DFT results

SnGeF8, isolated sheet by DFT-PBE → average nearest-neighbor distance ⟨dNN⟩ 1.852 Å, thickness excluding van der Waals radii 3.793 Å, a 5.664 Å, average nearest-neighbor distance at the 6-coordinate Ge site 1.852 Å
tetragonal intermetallic Fe6Co6PtNi in P4mm, no. 99, +3% uniaxial deformation along [100], cell otherwise fixed by DFT-PBE → average nearest-neighbor distance ⟨dNN⟩ 2.478 Å, minimum first-shell distance around Fe 2.431 Å, largest Fe–ligand distance in the first coordination shell 2.519 Å
MAX-phase Ti2AlN, +1% equibiaxial strain in (10-10), other strain components zero by DFT-PBEsol → average nearest-neighbor distance ⟨dNN⟩ 2.259 Å, minimum first-shell distance around N 2.065 Å, largest N–ligand distance in the first coordination shell 2.074 Å
Mo2Se3Te in Imm2, +1.5% biaxial strain in the (010) plane, other dimensions held by PBE+D3(BJ) → average nearest-neighbor distance ⟨dNN⟩ 2.570 Å, minimum first-shell distance around Se 2.529 Å, largest Se–ligand distance in the first coordination shell 2.553 Å
monoclinic Nb4AsP3 in C2, no. 5, +1.5% equibiaxial strain in (001), other strain components zero by DFT-PBE → average nearest-neighbor distance ⟨dNN⟩ 2.564 Å, minimum first-shell distance around Nb 2.552 Å, largest Nb–ligand distance in the first coordination shell 2.625 Å
hexagonal chromium nitride CrN in P6_3mc, no. 186, with the lattice vectors of MoN by DFT-PBEsol (remark: doubtful) → average nearest-neighbor distance ⟨dNN⟩ 1.964 Å, average nearest-neighbor distance at the 6-coordinate Cr site 2.166 Å
ZrTiInN in P-6m2, -2.25% biaxial strain in the (0001) plane, other dimensions held by DFT-PBE → average nearest-neighbor distance ⟨dNN⟩ 2.366 Å, minimum first-shell distance around N 2.085 Å, largest N–ligand distance in the first coordination shell 2.256 Å
NiAs-type IrSn in P6_3/mmc, no. 194, +4.5% uniaxial deformation along [1-100], cell otherwise fixed by DFT-PBE → average nearest-neighbor distance ⟨dNN⟩ 2.766 Å, minimum first-shell distance around Sn 2.766 Å, largest Sn–ligand distance in the first coordination shell 2.781 Å
orthorhombic RbTiSSe in Pmm2, no. 25, with the lattice vectors of KTiSSe by DFT (LDA) → average nearest-neighbor distance ⟨dNN⟩ 2.496 Å, average nearest-neighbor distance at the 4-coordinate Rb site 3.069 Å
orthorhombic rhodium germanide RhGe in Pnma, no. 62, [001], [010] shear strain component = +2.4% by DFT-PBE → average nearest-neighbor distance ⟨dNN⟩ 2.493 Å, minimum first-shell distance around Ge 2.493 Å, largest Ge–ligand distance in the first coordination shell 2.933 Å
monoclinic Ga5As4Sb in Cm, no. 8, with the lattice vectors of In5As4Sb by DFT-PBEsol → average nearest-neighbor distance ⟨dNN⟩ 2.635 Å, average nearest-neighbor distance at the 4-coordinate Ga site 2.668 Å
HfGe2TiO8 in Pmm2, +3% uniaxial strain along [010], other dimensions held by PBE+D3(BJ) → average nearest-neighbor distance ⟨dNN⟩ 1.903 Å, minimum first-shell distance around O 1.814 Å, largest O–ligand distance in the first coordination shell 2.234 Å
SiGe2N4 in P21/m, +3% biaxial strain in the (010) plane, other dimensions held by DFT-PBEsol → average nearest-neighbor distance ⟨dNN⟩ 1.807 Å, minimum first-shell distance around Ge 1.851 Å, largest Ge–ligand distance in the first coordination shell 1.901 Å
tetragonal GeSi6C7 in I-4m2, no. 119, -3% equibiaxial strain in (100), other strain components zero by DFT-PBE → average nearest-neighbor distance ⟨dNN⟩ 1.858 Å, minimum first-shell distance around Ge 1.920 Å, largest Ge–ligand distance in the first coordination shell 1.935 Å
trigonal lanthanum lutetium oxide LaLuO3 in P3m1, no. 156, (0001)-plane biaxial strain: -1.6% by DFT-PBE (remark: doubtful) → average nearest-neighbor distance ⟨dNN⟩ 2.277 Å, minimum first-shell distance around Lu 2.169 Å
orthorhombic SnCdSeTe in Pmn2_1, no. 31, with the lattice vectors of SnGeSeTe by rev-vdW-DF2 → average nearest-neighbor distance ⟨dNN⟩ 2.774 Å, average nearest-neighbor distance at the 3-coordinate Cd site 2.693 Å